Calculated properties

[r2SCAN] ferroelectric NbLiO₃, point defect Siᵢ (remark: the guest may have taken a host atom's site): Bader charge of the Si atom (defect charge +4) = 3.32 e
[r2SCAN] rhombohedral YOF, point defect Si_O (remark: this charge state isn't settled): Bader charge of the Si atom (defect charge +6) = 3.30 e, Bader charge of the Si atom (defect charge +2) = 0.52 e, Bader charge of the Si atom (defect charge +1) = -0.15 e, Bader charge of the Si atom (defect charge -1) = -1.38 e, Bader charge of the Si atom (defect charge -2) = -1.84 e, Bader charge of the Si atom (defect charge -3) = -1.87 e
[r2SCAN] zinc-blende GaAs [#216], point defect Si_Ga: Bader charge of the Si atom (defect charge +1) = 1.14 e
[r2SCAN] alpha-AlF₃ [#167], point defect Siᵢ (remark: this charge state isn't settled): Bader charge of the Si atom (defect charge +4) = 3.43 e, Bader charge of the Si atom (defect charge +2) = 1.65 e, Bader charge of the Si atom (defect charge 0) = 0.25 e, Bader charge of the Si atom (defect charge -1) = -0.43 e, Bader charge of the Si atom (defect charge -2) = -1.10 e
[r2SCAN] beta-Ga2O3 [C2/m], Si on Ga's site, on the 4i site with 4 O neighbours at a mean 1.85 Å: Bader charge of the Si atom (defect charge +1) = 3.31 e
[r2SCAN] cubic perovskite TiSrO₃, point defect Si_Ti: Bader charge of the Si atom (defect charge +2) = 3.33 e, Bader charge of the Si atom (defect charge 0) = 3.30 e
[r2SCAN] CaF₂ [#225], point defect Si_F: Bader charge of the Si atom (defect charge +5) = 3.42 e, Bader charge of the Si atom (defect charge +3) = 1.83 e, Bader charge of the Si atom (defect charge +2) = 1.07 e, Bader charge of the Si atom (defect charge +1) = 0.36 e, Bader charge of the Si atom (defect charge 0) = -0.40 e, Bader charge of the Si atom (defect charge -1) = -1.16 e
[r2SCAN] cubic Dy2O3, silicon substituting for dysprosium, Wyckoff 24d, CN = 6 (O), d_avg = 2.28 Å (remark: this charge state isn't settled): Bader charge of the Si atom (defect charge +1) = 3.27 e, Bader charge of the Si atom (defect charge -2) = 1.09 e